formula; symmetry; functional; result
CaPd5Si2; Immm, #71; r²SCAN; "⟨q_Bader⟩(Ca) 1.45 e; ⟨q_Bader⟩(Pd) -0.58 e; ⟨q_Bader⟩(Si) 0.72 e"
C9H12CuN2O7; P-1, #2; r²SCAN+rVV10; "⟨q_Bader⟩(N) -1.33 e; ⟨q_Bader⟩(H) 0.35 e; ⟨q_Bader⟩(Cu) 1.24 e; ⟨q_Bader⟩(C) 0.66 e; ⟨q_Bader⟩(O) -1.25 e"
SrCuGa2Si; Imm2, #44; r²SCAN; "⟨q_Bader⟩(Sr) 1.34 e; ⟨q_Bader⟩(Cu) -0.26 e; ⟨q_Bader⟩(Ga) -0.20 e; ⟨q_Bader⟩(Si) -0.68 e"
Sc8Ge3Se4S; R-3m; r²SCAN; "⟨q_Bader⟩(Sc) 1.63 e; ⟨q_Bader⟩(Ge) -1.91 e; ⟨q_Bader⟩(Se) -1.44 e; ⟨q_Bader⟩(S) -1.54 e"
ScAlB4; Cmmm, #65; r²SCAN; "⟨q_Bader⟩(Sc) 1.64 e; ⟨q_Bader⟩(Al) 2.28 e; ⟨q_Bader⟩(B) -0.98 e"
MnAsO4; Cmmm, #65; r²SCAN+U; "⟨q_Bader⟩(Mn) 1.89 e; ⟨q_Bader⟩(As) 2.88 e; ⟨q_Bader⟩(O) -1.19 e"
C13H14N2O; P-1, #2; r²SCAN+rVV10; "⟨q_Bader⟩(C) 0.23 e; ⟨q_Bader⟩(H) 0.06 e; ⟨q_Bader⟩(O) -1.23 e; ⟨q_Bader⟩(N) -1.28 e"
La3CeO4Cl4; Pmm2, #25; r²SCAN+U; "⟨q_Bader⟩(La) 2.13 e; ⟨q_Bader⟩(Ce) 2.12 e; ⟨q_Bader⟩(O) -1.34 e; ⟨q_Bader⟩(Cl) -0.79 e"
MoRu4Ga3; I4/mmm; r²SCAN; "⟨q_Bader⟩(Mo) 0.94 e; ⟨q_Bader⟩(Ru) -0.61 e; ⟨q_Bader⟩(Ga) 0.50 e"
NaBrF2; P63/mmc, #194; r²SCAN; "⟨q_Bader⟩(Na) 0.92 e; ⟨q_Bader⟩(Br) 0.43 e; ⟨q_Bader⟩(F) -0.67 e"
Cs2LiCdSb2; Ibam, #72; r²SCAN+rVV10; "⟨q_Bader⟩(Cs) 0.68 e; ⟨q_Bader⟩(Li) 0.87 e; ⟨q_Bader⟩(Cd) 0.22 e; ⟨q_Bader⟩(Sb) -1.22 e"
(NO2)2(S3O10); Cc, #9; r²SCAN+rVV10; "⟨q_Bader⟩(N) 1.05 e; ⟨q_Bader⟩(S) 3.92 e; ⟨q_Bader⟩(O) -0.99 e"
WRhPt6; I4/mmm; r²SCAN; "⟨q_Bader⟩(W) 1.44 e; ⟨q_Bader⟩(Rh) -0.03 e; ⟨q_Bader⟩(Pt) -0.23 e"
hexagonal TmMnO3; P63cm, #185; r²SCAN+U; "⟨q_Bader⟩(Tm) 2.21 e; ⟨q_Bader⟩(Mn) 1.79 e; ⟨q_Bader⟩(O) -1.34 e"
pyrochlore Y2Pt2O7; -; r²SCAN; "⟨q_Bader⟩(Y) 2.27 e; ⟨q_Bader⟩(Pt) 1.63 e; ⟨q_Bader⟩(O) -1.11 e"
Na2BaThF8; C2, #5; r²SCAN; "⟨q_Bader⟩(Na) 0.91 e; ⟨q_Bader⟩(Ba) 1.73 e; ⟨q_Bader⟩(Th) 3.02 e; ⟨q_Bader⟩(F) -0.82 e"
ordered Zr0.5Ti0.5S2; P-3m1, #164; r²SCAN+rVV10; "⟨q_Bader⟩(Zr) 2.15 e; ⟨q_Bader⟩(Ti) 1.89 e; ⟨q_Bader⟩(S) -1.01 e"
Sc5PTe4; R-3m, #166; r²SCAN; "⟨q_Bader⟩(Sc) 1.56 e; ⟨q_Bader⟩(P) -2.03 e; ⟨q_Bader⟩(Te) -1.44 e"
Hf6GaAs2; P-62m, #189; r²SCAN; "⟨q_Bader⟩(Hf) 0.93 e; ⟨q_Bader⟩(Ga) -1.80 e; ⟨q_Bader⟩(As) -1.89 e"
Sr3Cu4Si4; Immm, #71; r²SCAN; "⟨q_Bader⟩(Sr) 1.37 e; ⟨q_Bader⟩(Cu) -0.39 e; ⟨q_Bader⟩(Si) -0.63 e"
Tl2NpCl6; P21/c, #14; r²SCAN+U; "⟨q_Bader⟩(Tl) 0.79 e; ⟨q_Bader⟩(Np) 2.34 e; ⟨q_Bader⟩(Cl) -0.65 e"
Pd3Si; C2/m, #12; r²SCAN; "⟨q_Bader⟩(Pd) -0.36 e; ⟨q_Bader⟩(Si) 1.08 e"
Ca3PdPt2; Cmmm, #65; r²SCAN; "⟨q_Bader⟩(Ca) 1.36 e; ⟨q_Bader⟩(Pd) -1.11 e; ⟨q_Bader⟩(Pt) -1.48 e"
Co3InSn5; C2/m; r²SCAN; "⟨q_Bader⟩(Co) -0.51 e; ⟨q_Bader⟩(In) 0.33 e; ⟨q_Bader⟩(Sn) 0.24 e"